Compound	Symmetry	Case	Method	Remark	Surface energy per unit area [J/m²]
TiMnAl2	P4/mmm	(110) surface, 3.9 Å film	PET-OMat-S (machine-learned potential)	-	1.65
cubic Sc-Ir-Bi compound ScIrBi	F-43m	(110) slab, thickness t = 11.3 Å	HSE	doubtful: it includes the strain energy of another functional's geometry	1.14
MoRhPt	I4mm	(110) surface, 7.7 Å film	MACE-MPA-0 (machine-learned potential)	-	2.51
Au4Cu4In	I4/m	(100) surface, 4.0 Å film	PET-OMat-S (machine-learned potential)	-	1.09
Pd8Cu	I4/mmm	(110) surface, 11.5 Å film	LDA	doubtful: it includes the strain energy of another functional's geometry	2.20
orthorhombic Ni-In-Sn compound Ni2InSn2	Pmmn	(100) slab, thickness t = 8.8 Å	r2SCAN+rVV10	-	0.95
tetragonal Zr-Bi compound ZrBi	P4/nmm	(101) slab, thickness t = 13.4 Å	LDA	doubtful: it includes the strain energy of another functional's geometry	1.20
tetragonal Cu2PSe4	I-42m	(101) slab, thickness t = 9.7 Å	r²SCAN	-	0.26